Computed values

a monoclinic NbAsP(100) slab (space group C2/m) (11.9 Å film) was studied in DFT (PBEsol), where its surface energy equals 2.36 J/m².
a rhombohedral ordered Mg0.5Zn0.5O(11-20) slab (space group R3m) (4.9 Å film) was studied in SevenNet-l3i5 (machine-learned potential), where its surface energy equals 1.12 J/m².
Within WC, the (010) surface of Sn2Sb2Se5 (space group Cm) (8.9 Å film) is found to have a surface energy of 0.31 J/m².
a monoclinic In2Si2O7(110) slab (space group C2/m) (10.4 Å film) was studied in SevenNet-l3i5 (machine-learned potential), where its surface energy equals 0.78 J/m².
an orthorhombic BaF2(001) slab (space group Pnma) (12.0 Å film) was studied in PET-OMAD-S (machine-learned potential), where its surface energy equals 0.43 J/m². Experiment gives BaF2 (Fm-3m) a surface energy of 0.28 J/m² (single crystal, solid-vapour).
an orthorhombic SbTe2I(001) slab (space group Pmma) (11.3 Å film) was studied in r2SCAN meta-GGA (remark: doubtful: it includes the strain energy of another functional's geometry), where its surface energy equals 0.13 J/m².
Within PET-OMat-S (machine-learned potential), a (001)-oriented surface of austenite (Fe) (14.0 Å film) (remark: not the ground state) is found to have a surface energy of 2.56 J/m². Measurements on Fe (γ, Fm-3m) find a mean surface energy of 2.1 J/m² (polycrystal).
Within PET-MAD-S 1.6 (machine-learned potential), a body-centered tetragonal ZnO(100) slab (11.0 Å film) is found to have a surface energy of 0.76 J/m².
The (11-20) surface of PdHfO3 (space group R-3) (11.0 Å film) was studied in PET-OMat-S (machine-learned potential) (remark: doubtful: the cells may differ in a second way, such as a distortion that only some of them made, so their differences needn't come from the stated change), where its surface energy equals 0.14 J/m².
Within EAM (force field), the (11-20) surface of FePd (space group R-3m) (4.0 Å film) is found to have a surface energy of 1.85 J/m².
Within DFT (PBEsol), an orthorhombic NaGeNO(100) slab (space group Pca21) (11.2 Å film) is found to have a surface energy of 1.09 J/m².
Within DFT (PBE), the (010) surface of Cu2SnS3 (space group Cc) (17.5 Å film) is found to have a surface energy of 0.39 J/m².
The (10-10) surface of alpha-Ta2C (space group P-3m1) (8.0 Å film) was studied in rev-vdW-DF2 (remark: doubtful: it includes the strain energy of another functional's geometry), where its surface energy equals 4.02 J/m².
a tetragonal ZrLiSiAs(100) slab (space group P4/nmm) (7.3 Å film) was studied in MACE-MPA-0 (machine-learned potential), where its surface energy equals 1.43 J/m².
Within PET-OMat-S (machine-learned potential), a tetragonal Fe2Co3(001) slab (space group I4/mmm) (7.1 Å film) is found to have a surface energy of 2.57 J/m².
Within DFT (PBEsol), an orthorhombic VTiSi2(010) slab (space group Cmmm) (8.4 Å film) is found to have a surface energy of 1.52 J/m².
Within PET-OMat-S (machine-learned potential), a cubic CoAl3(111) slab (space group Pm-3m) (13.0 Å film) is found to have a surface energy of 0.86 J/m².
a tetragonal ordered Ti0.5Zr0.5O2(100) slab (space group P-421m) (7.2 Å film) was studied in vdW-DF-cx (remark: doubtful: it includes the strain energy of another functional's geometry), where its surface energy equals 1.29 J/m².
A (110)-oriented surface of strontiofluorite (SrF2) (4.1 Å film) was studied in PET-MAD-S 1.6 (machine-learned potential), where its surface energy equals 0.61 J/m². In experiments on SrF2 (fluorite, Fm-3m), the surface energy is 0.356 J/m² (controlled cleavage).
Within DFT (PBEsol), an α-Ti(0001) slab (9.2 Å film) is found to have a surface energy of 2.16 J/m². Experiment gives Ti (P63/mmc) a mean surface energy of 1.7 J/m².
Within DFT (PBEsol), the (110) surface of rock-salt LaTe (space group Fm-3m) (6.8 Å film) is found to have a surface energy of 0.79 J/m².
Within PET-MAD-S 1.6 (machine-learned potential), a rhombohedral ordered In0.5Al0.5Sb(11-20) slab (space group R3m) (4.5 Å film) is found to have a surface energy of 0.46 J/m².
a monoclinic Bi3SbSe3Te3(010) slab (space group Cm) (4.2 Å film) was studied in DFT (PBE) (remark: doubtful: it includes the strain energy of another functional's geometry), where its surface energy equals 0.29 J/m².
Within RPBE, a zinc-blende AlN(110) slab (7.8 Å film) is found to have a surface energy of 2.28 J/m².